{"compound": "O vacancy with added NH near the interface of nitrided SiO2 on the polar faces of 4H-SiC", "system": "interface 1, 4H-SiC(0001) (Si face) against nitrided a-SiO₂, site 0.9 Å into the SiO₂", "method": "HSE06", "remark": "one site in one model; the passivant doesn't stay bonded at the defect; this method missed its lab check", "one third of the trace of the 29Si hyperfine tensor A, atom with the most spin, charge state -1 [MHz]": -573.7}
{"compound": "O-vacancy–2H complex near the interface of a Si₄O₅N₂ overlayer on Si(001)", "system": "located in Si, interface 2 at a distance of 0.6 Å", "method": "HSE06", "remark": "one site in one model; this method missed its lab check", "one third of the trace of the 29Si hyperfine tensor A, atom with the most spin, charge state +1 [MHz]": -509.7}
{"compound": "phosphorus substituting for silicon with added hydrogen close to the interface between Si₂N₂O and Si(001)", "system": "located in Si, interface 1 at a distance of 3.5 Å", "method": "HSE06", "remark": "one site in one model; this method missed its lab check", "one third of the trace of the 29Si hyperfine tensor A, atom with the most spin, charge state +1 [MHz]": -490.7}
{"compound": "(V_N + O) near the interface of polar-oriented Al₀.₂₅Ga₀.₇₅N with overlying Si₃N₄", "system": "1.4 Å from the N-face Al₀.₂₅Ga₀.₇₅N (0001̄) interface (interface 2) into the amorphous Si₃N₄", "method": "HSE06", "remark": "one site in one model; this method missed its lab check", "one third of the trace of the 29Si hyperfine tensor A, atom with the most spin, charge state 0 [MHz]": -896.1}
{"compound": "V_O complex with 2 N replacing 2 neighboring O, near the a-Al₂O₃/a-SiO₂ interface", "system": "0.6 Å deep in a-Al₂O₃, measured from interface 1", "method": "HSE06", "remark": "one site in one model; this method missed its lab check", "one third of the trace of the 29Si hyperfine tensor A, atom with the most spin, charge state -1 [MHz]": -831.6}
{"compound": "Si on C's site near the interface of Al2O3 on 4H-SiC(0001)", "system": "0.5 Å into the 4H-SiC from interface 2, the C face, (000-1), of 4H-SiC against Al2O3, at a site bonded to 1 O + 3 Si", "method": "HSE06", "remark": "one site in one model; this method missed its lab check", "one third of the trace of the 29Si hyperfine tensor A, atom with the most spin, charge state +1 [MHz]": 8.9}
{"compound": "O vacancy near the interface between amorphous SiO₂ and monolayer MoS₂, SiO₂ on top", "system": "7.5 Å deep in the a-SiO₂ layer measured from interface 1, bonded to 2 Si", "method": "HSE06+D3(BJ)", "remark": "one site in one model; this method missed its lab check", "one third of the trace of the 29Si hyperfine tensor A, atom with the most spin, charge state +1 [MHz]": -1089.6}
{"compound": "Si vacancy near the SiO₂/Si₀.₇₅Ge₀.₂₅(001) interface (Si₀.₇₅Ge₀.₂₅ strained to Si)", "system": "depth in Si₀.₇₅Ge₀.₂₅ = 5.0 Å relative to interface 1, first-shell neighbours 1×Ge, 3×Si", "method": "HSE06", "remark": "one site in one model; this method missed its lab check", "one third of the trace of the 29Si hyperfine tensor A, atom with the most spin, charge state -1 [MHz]": -280.2}